{"formula": "nickel monosilicide", "sg": "Pnma", "case": "W solute, rich limits set by the pure elements or spontaneous vacancies, ignoring other compounds", "xc": "RPBE on r2SCAN geometries", "remark": "the same calculation in r2SCAN missed its lab check", "equilibrium activation energy Q for diffusion via Ni vacancies in the Ni-rich limit, measured from its lowest-energy site [eV]": 3.91, "equilibrium Ea for Ni-vacancy-assisted diffusion from the ground-state site, Si-rich [eV]": 2.98}
{"formula": "α-quartz silica", "sg": "P3221", "case": "Fe-for-Si substitution, net spin 3 μB at charge +1 and 4 μB at charge 0", "xc": "HISS", "remark": "such values missed their lab check", "Franck–Condon shift dFC in charge state +1, from the geometry of charge state 0 [eV]": 1.03, "Huang–Rhys factor in charge state +1, starting from the geometry of charge state 0": 23, "effective vibrational energy ħΩ of the charge +1 state along the +1/0 configuration coordinate [meV]": 34, "Franck–Condon shift dFC in charge state 0, from the geometry of charge state +1 [eV]": 1.30, "Huang–Rhys factor in charge state 0, starting from the geometry of charge state +1": 29, "effective vibrational energy ħΩ of the charge 0 state along the +1/0 configuration coordinate [meV]": 37}
{"formula": "Ir ad-cluster of 5 atoms on Ti(0001)", "case": "lowest form found, unreacted with the surface", "xc": "RPBE", "remark": "the same calculation in r2SCAN+rVV10 missed its lab check; a larger cell may hold a lower, longer shape; the slab's magnetism may be an artefact", "per-atom dissociation energy of the supported cluster into isolated adatoms [eV]": -0.11, "single-atom removal energy, referenced to an isolated adatom on the surface [eV]": -0.11, "energy per atom relative to the bulk metal [eV]": -1.03, "energy released per atom on forming the adsorbed cluster from free gas-phase atoms (positive if exothermic) [eV]": 7.56}
{"formula": "rearranged form of amorphous Al2O3 with OH, after replacing 5.4 OH per nm² by Br", "case": "reaction OH(surface) + HBr(g) → Br(surface) + H2O(g), 1.11 nm² cell", "xc": "RPBE//r2SCAN+rVV10", "remark": "not checked against measurements; a rebuilt layer, which a real surface needn't reach; one patch of a glass that a learned potential made", "integral reaction energy at this coverage, averaged from zero coverage [eV]": 0.02, "avg. reaction energy, initial coverage 3.6 nm⁻², final coverage as stated [eV]": 0.31}
{"formula": "amorphous InGaZnO4", "case": "O atom (neighbours Ga at 1.85 Å (which has 4 O), Zn at 2.05 Å (4 O), Zn at 2.13 Å (5 O), In at 2.15 Å (5 O); 3.01 Å from the defect) at an O vacancy (charge 0; the missing O was bonded to 1 In, 1 Ga and 1 Zn; nearest metals Ga at 1.8 Å, In at 2.1 Å, Zn at 2.4 Å, Ga at 2.8 Å and Ga at 3.2 Å), 1 eV broadening, energy scale calibrated to ZnO's measured peak", "xc": "r2SCAN with a full core hole", "remark": "such values missed their lab check; a learned potential made the glass; it may ionize in a larger cell", "rising-edge energy at 0.25 Mb in the O K-edge absorption spectrum [eV]": 532.52, "intensity-weighted mean energy of the O K-edge absorption (528–548 eV) [eV]": 538.63, "energy position of peak 1 of 5 in the O K-edge X-ray absorption near-edge structure [eV]": 534.1, "energy of the 2nd of 5 maxima in the oxygen K-edge X-ray absorption spectrum [eV]": 535.5, "O K-edge XANES peak position (peak 3 of 5) [eV]": 538.0, "O K-edge XAS peak position (4th of 5 peaks) [eV]": 541.2}
{"formula": "unsupported (112) thin film of I41/amd anatase TiO2 with a thickness of 6 metal-atom layers", "case": "with 1 H2O taken up on each face per 29 Å² cell", "xc": "LDA on r2SCAN+rVV10 geometries", "remark": "the same calculation in r2SCAN+rVV10 missed its lab check", "surface formation energy (mean of both faces, relative to the crystal and free H2O at 0 K) [J m-2]": 0.22, "integral adsorption energy per H2O, starting from the uncovered film (negative for exothermic uptake) [eV]": -1.586}
{"formula": "(Ca, Zr)-codoped w-GaN with Ca on 25% and Zr on 25% of cation sites", "case": "stress-free, one quasi-random Ga24Ca12Zr12N48 cell", "xc": "DFT-PBEsol", "remark": "not checked against measurements", "piezoelectrically stiffened longitudinal sound velocity along the c axis [km s⁻¹]": 5.89}
{"formula": "Ir", "sg": "Fm-3m", "case": "free-standing 1.09 nm thick (110) film, 8 atomic layers, with 9.5 N atoms/nm² adsorbed in an ordered layer on the top face", "xc": "PBEsol on rescaled r2SCAN geometries", "remark": "not checked against measurements", "[E(slab + n N) − E(slab) − (n/2) E(N2)]/n without ZPE [eV]": 0.31}
{"formula": "(Ta, N)-codoped Pbcn HfO2 with 12.5% of the cations replaced by Ta and 6.25% of the anions by N", "case": "stress-free, one quasi-random Hf28Ta4O60N4 cell", "xc": "DFT-r2SCAN", "remark": "not checked against measurements", "shortest cell edge in the pseudocubic setting [Å]": 4.889, "length of the middle pseudocubic axis [Å]": 5.203, "longest edge of the pseudocubic cell [Å]": 5.737}
{"formula": "the second intermediate in the aqueous cleavage of the Si-O bond of Si(OH)F2-OH by F⁻", "case": "3 further explicit waters, etchant at 1 mol/L, associative path; at this point: adduct", "xc": "B3LYP-D4/C-PCM", "Si–O_LG distance (LG: leaving group) [Å]": 1.743}
{"formula": "Al8Cu4Ca", "sg": "I4/mmm", "xc": "DFT-r2SCAN", "a [Å]": 8.774, "lattice constant c [Å]": 5.098}
{"formula": "the reaction Ru(cod)(CO)3(g) + 19 O3(g) → Ru(s) + 11 CO2(g) + 6 H2(g) + 19 O2(g)", "case": "cod: 1,5-cyclooctadiene", "xc": "ωB97M-V with measured sublimation enthalpies", "remark": "this method missed its lab check", "ΔH_298K for the reaction [eV]": -76.36}